Computed values

WC run on AuSn2Sb2 (P-1), neutral Au-on-Sb antisite, 30-atom cell finished: mean density of states in a window of roughly ±0.4 eV centred on EF = 0.396 states/eV per atom
DFT (PBE) run on CaF2 (Fm-3m), (111) surface, 9.4 Å film finished: IP = 8.0 eV [expt.: CaF2 (Fm-3m): ionisation energy = 11.96 eV (printed as work function, Fermi energy plus half the gap)]
DFT-LDA run on ordered AlAs0.5Sb0.5 (P-4m2), neutral Sb-on-As antisite defect, 32-atom supercell, referenced to the pure elements (remark: doubtful: it includes the strain energy of another functional's geometry) finished: formation energy E_f = 0.4 eV
LAK run on MgNaAs (101) surface (P4/nmm), d_slab = 11.2 Å finished: E_vac − E_CBM = 4.2 eV
WC run on CuIr (11-20) surface (P-6m2), d_slab = 6.6 Å finished: mean density of states in a window of roughly ±0.2 eV centred on EF = 1.251 states/eV per atom
DFT-LDA run on Ge2SbAlS5 (P3m1), sheet, 2 layers (remark: doubtful) finished: WF = 4.5 eV
r²SCAN+rVV10 run on Mo3WS4Te4 (Pm), neutral S vacancy (site 1 of 4), 24-atom supercell, referenced to the pure elements (remark: doubtful: it includes the strain energy of another functional's geometry) finished: formation energy E_f = 3.8 eV
HSE06 hybrid DFT run on rutile-type CaBr2 (P42/mnm), (001) surface, 8.8 Å film finished: IP = 7.4 eV
Stillinger-Weber (force field) run on Zn2Cd2TeSe3 (R3m) finished: Voigt–Reuss–Hill shear modulus = 27.66 GPa, isotropic Young's modulus in the Voigt–Reuss–Hill (VRH) scheme = 71.94 GPa, single-crystal elastic constant C11 = 104.6 GPa, single-crystal elastic constant C12 = 44.32 GPa, single-crystal elastic constant C13 = 36.81 GPa, single-crystal elastic constant C33 = 96.71 GPa
DFT (PBEsol) run on Zr3Cu4Si2 (P31m), neutral Si interstitial, 27-atom cell finished: maximum host-atom displacement = 1.632 Å
DFT (PBEsol) run on γ-CuBr (F-43m), (110) surface, 3.9 Å film finished: mean nearest-neighbour distance = 2.343 Å, slab thickness d between the centres of the outermost atoms = 2.327 Å, shortest interatomic distance = 2.343 Å
DFT (PBE) run on SnSi2Ge3 (Cmc21) finished: average nearest-neighbor distance around Sn (CN = 4) = 2.672 Å
PET-OMat-S (machine-learned potential) run on In3NP2 (11-20) surface (P3m1), d_slab = 5.9 Å finished: surface energy = 0.6 J m-2
DFT (PBEsol) run on InAl2SbAs2 (Imm2), (100) surface, 4.2 Å film finished: surface energy = 0.5 J m-2
DFT-LDA run on AlInCu2O4 (010) surface (C2/m), d_slab = 7.5 Å finished: IP = 4.8 eV
MACE-MPA-0 (machine-learned potential) run on anatase-type ZrO2 (100) surface, d_slab = 4.0 Å finished: surface energy = 0.7 J m-2 [expt.: ZrO2 (monoclinic, P21/c): mean surface energy = 2.9 J/m² (surface enthalpy, hydrated surface, averaged over facets, calorimetry on nanoparticles)]
r²SCAN+D3(BJ) run on CdGeBr6 (R3), sheet, 1 layer finished: cleaving energy = 0.2 J m-2
r2SCAN meta-GGA run on β-AuTi3 (Pm-3n), neutral H in an interstitial position, supercell of 32 atoms finished: mean density of states in a window of roughly ±0.4 eV centred on EF = 0.932 states/eV per atom
WC run on WVGe2Si2 (010) surface (Cmmm), d_slab = 12.0 Å finished: WF = 4.4 eV
WC run on ordered AlP0.75Sb0.25 (P1), Al-site Pb (site 1 of 4), 1 out of 16 finished: calculated widest DOS gap near the Fermi level EF = 0.398 eV, calculated energy gap between occupied and unoccupied states = 0.000 eV
rev-vdW-DF2 run on CuPbO2 (P4mm), sheet, 4 layers finished: mean density of states in a window of roughly ±0.2 eV centred on EF = 0.280 states/eV per atom
HSE06@PBE run on AlGaLa2O6 (100) surface (I4/m), d_slab = 10.8 Å finished: calculated band gap = 5.0 eV
DFT (PBE) run on NiFeB2 (100) surface (Pmn21), d_slab = 4.6 Å (remark: doubtful) finished: mean density of states in a window of roughly ±0.2 eV centred on EF = 0.517 states/eV per atom
r²SCAN+D3(BJ) run on TiZrSe3Te (Pm), Ti-site Hf, 1 out of 4 finished: mean density of states in a window of roughly ±0.4 eV centred on EF = 0.250 states/eV per atom